We ran rSCAN on YCu5 (F-43m) and found that its heat of formation is -0.17 eV/atom.
We ran LAK on SrCu<sub>4</sub>In (F-43m, cubic) (remark: doubtful: it includes the strain energy of another functional's geometry) and found that its heat of formation is -0.06 eV/atom.
We ran r²SCAN+SOC on Si<sub>10</sub>GeC (Cm, monoclinic) and found that its heat of formation is 0.14 eV/atom.
When TaNbAu2 (P4/mmm) is calculated with GGA-PBEsol, the heat of formation is -0.12 eV/atom.
When Li<sub>3</sub>TaTe<sub>4</sub> (P-43m, cubic) is calculated with r²SCAN, the heat of formation is -0.82 eV/atom.
We ran r²SCAN on MoCoAl<sub>5</sub> (P4/mmm, tetragonal) and found that its heat of formation is -0.27 eV/atom.
We ran RPA@r²SCAN on ZrCo<sub>3</sub>Al<sub>2</sub> (P4/mmm, tetragonal) and found that its heat of formation is -0.37 eV/atom.
We ran r²SCAN+SOC on MoVC (P2<sub>1</sub>/m, monoclinic) and found that its heat of formation is -0.38 eV/atom.